SCAN+rVV10 predicts that a (0001)-oriented surface of Ti-Ta-Mo compound Ti2TaMo2 (R-3m) (4.6-Å-thick slab) has a work function φ of 3.82 eV. r2SCAN meta-GGA predicts that Mg2Ag4Ga2OF13 (Pm) (well-separated dopants) (remark: doubtful: the reference from which the result counts may be unsound) has an E_int of the pair (< 0 for attraction) of 0.936 eV. sX-LDA gives Cu2ZnSiTe2Se2 (P1) (remark: doubtful: it includes the strain energy of another functional's geometry) an energy of mixing ΔE_mix (reference states: Cu2ZnSiTe4 and Cu2ZnSiSe4, both in space group P1) of 11.98 meV atom⁻¹. DFT (PBEsol) predicts that the Fe-Ir compound FeIr2 (P-3m1) has a density of states within about 0.4 eV of the Fermi energy of 1.068 states/eV per atom, a spin polarisation near the Fermi level of -0.95 % and a highest spin moment of any atom of 2.348 μ_B. r2SCAN meta-GGA predicts that neutral Zn on the Pd site (next to 8 Pd and 4 Zn) in palladium zinc arsenide Pd8Zn2As (Immm) (supercell size: 33 atoms) has a density of states within about 0.4 eV of the Fermi energy of 0.369 states/eV per atom. PBEsol+DMFT gives Nb6Mn7 (R-3m) a maximum dynamically screened moment of a d shell in the paramagnetic state of 0.619 μ_B, a maximum short-time (τ = 0) d-shell moment of 2.120 μ_B and a quasiparticle mass renormalisation of 1.520. DFT (PBEsol) gives the (110) surface of IrNi3 (P4/mmm) (5.5 Å film) a density of states within about 0.2 eV of the Fermi energy of 1.764 states/eV per atom, a spin polarisation near the Fermi level of -21.94 % and a highest spin moment of any atom of 0.601 μ_B. DFT (PBEsol) predicts that the (101) surface of LuPb2 (I4/mmm) (7.3 Å film) has a specific surface energy of 0.76 J/m2. MACE-MPA-0+D3(BJ) (machine-learned potential) predicts that AgBGeO4(1 0 0) (I-4) (12.1-Å-thick slab) has a specific surface energy of 1.23 J/m2. DFT-LDA gives L12 Au3Cu a density of states within about 0.4 eV of the Fermi energy of 0.283 states/eV per atom. mBEEF gives IrCo4Al5 (Cmmm) a density of states within about 0.4 eV of the Fermi energy of 0.414 states/eV per atom. r2SCAN meta-GGA gives a neutral missing Pd atom in barium palladium phosphide Ba8Pd3P (R-3m) (supercell size: 24 atoms) a density of states within about 0.4 eV of the Fermi energy of 0.836 states/eV per atom.